Calculations on the CsCl-type NiAl Σ3 (112)[1-10] symmetric tilt boundary with P replacing Ni (solute coverage 2.49 atoms/nm²) with LAK + Landauer transport (remark: the same calculation in r2SCAN missed its lab check on pure metals' clean boundaries; may not be converged) yield a ΔRA relative to the clean boundary of 0.463 fΩ m², an area-specific resistance of 0.769 fΩ m², a mean reflection coefficient for electrons of 44.6 % and a G/A (Landauer) of 0.5794 ×10¹⁵ S/m².
With r2SCAN + Landauer transport, we obtain for asymmetric coincidence-site-lattice GB in bcc Mo, Σ = 75, 52.2°, (3 -4 0)/(2 -11 10), with N interstitial (147 sites prescreened with a machine-learned potential, this one at rank 2 from the most stable, 0.67 solute atoms per square nanometre) (remark: this method missed its lab check on pure metals' clean boundaries) a ΔRA relative to the clean boundary of 0.024 fΩ m², an area-specific resistance of 0.968 fΩ m², a mean probability of electron backscattering into the (3 -4 0) grain for incidence from that grain of 53.6 %, a mean probability of electron backscattering into the (2 -11 10) grain for incidence from that grain of 52.9 % and a G/A (Landauer) of 0.5502 ×10¹⁵ S/m².
With r2SCAN + Landauer transport, we obtain for N-decorated Σ7 (21-30)[0001] STGB of HCP Ru (interstitial solute, areal density 1.64 nm⁻²) (remark: this method missed its lab check on pure metals' clean boundaries) a ΔRA relative to the clean boundary of 0.097 fΩ m², an area-specific resistance of 0.674 fΩ m², a mean reflection coefficient for electrons of 49.7 % and a G/A (Landauer) of 0.7378 ×10¹⁵ S/m².
With LAK + Landauer transport, we obtain for W at the Σ3(111)[1-10] symmetric tilt CTB of fcc Cu (occupying Cu lattice sites, 1.51 solutes per nm²) (remark: the same calculation in r2SCAN missed its lab check on pure metals' clean boundaries; the solute hardly binds there; the solute's site lies off the boundary plane; may not be converged) a ΔRA relative to the clean boundary of 0.487 fΩ m², an area-specific resistance of 0.512 fΩ m², a mean reflection coefficient for electrons of 36.4 % and a G/A (Landauer) of 0.7095 ×10¹⁵ S/m².
With PBEsol + Landauer transport, we obtain for the CsCl-type RuAl Σ3 (111)[1-10] symmetric tilt boundary with Co replacing Ru (solute coverage 6.49 atoms/nm²) (remark: the same calculation in r2SCAN missed its lab check on pure metals' clean boundaries; the functionals differ widely on the added resistance; what a magnetic solute adds depends strongly on the functional; the functionals differ on the solute's moment; may not be converged; its magnetic state is unsure) a ΔRA relative to the clean boundary of -0.54 fΩ m², an area-specific resistance of 0.957 fΩ m², a mean reflection coefficient for electrons of 57.0 % and a G/A (Landauer) of 0.5957 ×10¹⁵ S/m².